DFT results

Within r²SCAN, MgAl2GeO6 [P-3m1] (-0.8% biaxial strain in the (0001) plane) is found to have a calculated bandgap of 0.76 eV.

Cs2TaI6 [No. 164] was studied in LDA, where its heat of formation equals -1.46 eV atom⁻¹.

ordered In0.5Ga0.5N [No. 164] was studied in LDA, where its hole eff. mass (directional harmonic avg.) equals 0.611 m₀.

Sc2CuO4 [No. 139] was studied in r²SCAN, where its V/N equals 10.7 Å³/atom.

Within r²SCAN, Ba2MgP2 [No. 36] is found to have a unit-cell parameter a of 4.479 Å, a unit-cell edge length b of 16.96 Å, a c of 8.045 Å, a mass per unit volume of 3.922 g/cm3 and a mean nearest-neighbour distance of 2.854 Å.

Hf6RuTeSe [No. 174] was studied in HSE, where its calculated bandgap equals 0.00 eV.

V8N [No. 136] was studied in PBEsol+SOC, where its calculated bandgap equals 0.00 eV.

InGaB2As4 [P1] (-0.75% biaxial strain in the (001) plane) was studied in r²SCAN, where its calculated smallest valence-to-conduction band gap at the same k-point equals 0.426 eV.

NaAuSe [No. 63] was studied in BEEF-vdW, where its V/N equals 26.7 Å³/atom.

YbRuIn2 [Cmcm] (on the lattice of YbNiIn2) was studied in HSE, where its calculated bandgap equals 0.00 eV.

Within LDA, BeCdZnSe3 [No. 44] (uniaxially strained by -2.4% along [010]) is found to have an E_strain of 3.325 meV atom⁻¹ and a uniaxial stress (tension positive) of -2.003 GPa.

Within HISS, SrPd5 [No. 216] is found to have an incompressibility of 108 GPa.

Pt3Hg5 [No. 65] (with the lattice vectors of Pt3Ag5) was studied in LDA (remark: doubtful), where its D(E) averaged from about 0.2 eV below to about 0.2 eV above E_F equals 0.277 states/eV per atom.

In5NAs3Sb [R3m] was studied in v2-sregTM, where its D(E) averaged from about 0.2 eV below to about 0.2 eV above E_F equals 0.092 states/eV per atom.

CsKInBi [No. 160] (pressure: 1.5 GPa) was studied in LDA, where its calculated bandgap equals 0.44 eV.

Within GGA-PBEsol, In2NBi [No. 129] (with the lattice vectors of La2NBi) is found to have a mean nearest-neighbour distance of 2.545 Å and an In-site bond distance averaged over the first neighbor shell of 2.420 Å.